{"formula": "LiNb₃Rh₄Bi₄", "sg": "I4̄2m", "xc": "r2SCAN meta-GGA", "Nb 4d orbital occupancy per atom": 4.1, "occupied Nb 4d band centre relative to the VBM [eV]": -2.24, "Rh 4d orbital occupancy per atom": 8.4, "occupied Rh 4d band centre relative to the VBM [eV]": -2.84, "Bi 6s orbital occupancy per atom": 1.6, "occupied Bi 6s band centre relative to the VBM [eV]": -11.41}